{"compound": "wurtzite AlN", "space_group": "P63mc", "system": "Ga on Al's site next to Zr on Al's site, charge 0, spin 1/2, about Cs symmetry, nucleus: N with 3 Al at 1.85 to 1.87 Å and 1 Zr at 2.14 Å, 2.14 Å from the atom with the most spin", "method": "HSE06", "remark": "the sign means little, as η is near 1", "¹⁴N nuclear quadrupole coupling constant [MHz]": 0.59, "η": 0.96}
{"compound": "wurtzite GaN", "space_group": "P63mc", "system": "Re on Ga's site, charge +1, spin 1/2, about Cs symmetry, nucleus: N with 1 Re at 1.93 Å and 3 Ga at 1.98 to 2.00 Å, 1.93 Å from the atom with the most spin, mean of 2 alike", "method": "DD-PBE0 on HSE06 geometries", "remark": "the sign means little, as η is near 1", "¹⁴N nuclear quadrupole coupling constant [MHz]": 0.31}
{"compound": "bixbyite In2O3", "space_group": "Ia-3", "system": "N on O's site next to Ti on In's site, charge +1, spin 1/2, on the In site with 6 O at a mean 2.19 Å, about C1 symmetry, nucleus: N with 1 Ti at 2.02 Å and 3 In at 2.21 to 2.50 Å, part of the defect and with the most spin", "method": "r²SCAN on HSE06 geometries", "remark": "this charge is never the stable one", "¹⁴N nuclear quadrupole coupling constant [MHz]": 4.75, "spin density integrated over the atom's Voronoi cell [electrons]": 0.793}
{"compound": "baddeleyite (zirconium dioxide)", "system": "Si_Zr-N_O pair, charge +2, spin 1/2, on the O site with 3 Zr at a mean 2.09 Å, about C1 symmetry, nucleus: N with 1 O at 1.36 Å, 1 Si at 1.84 Å and 1 Zr at 2.24 Å, part of the defect and with the most spin", "method": "HSE06", "remark": "the sign means little, as η is near 1", "¹⁴N nuclear quadrupole coupling constant [MHz]": -5.07, "η": 0.95}
{"compound": "BN", "space_group": "F-43m", "system": "C on N's site next to interstitial H, charge -1, spin 1/2, about Cs symmetry, nucleus: N with 4 B at 1.55 to 1.56 Å, 3.61 Å from the atom with the most spin, mean of 2 alike", "method": "r²SCAN on HSE06 geometries", "remark": "this charge is never the stable one", "¹⁴N nuclear quadrupole coupling constant [MHz]": -0.28, "spin density integrated over the atom's Voronoi cell [electrons]": 0.012}
{"compound": "sinoite (disilicon dinitride oxide)", "system": "P_Si-Al_Si pair, charge +1, spin 1/2, about C1 symmetry, nucleus: N with 2 Si at 1.69 to 1.71 Å and 1 Al at 1.80 Å, 2.88 Å from the atom with the most spin", "method": "r²SCAN on HSE06 geometries", "¹⁴N nuclear quadrupole coupling constant [MHz]": -0.94, "spin density integrated over the atom's Voronoi cell [electrons]": 0.094}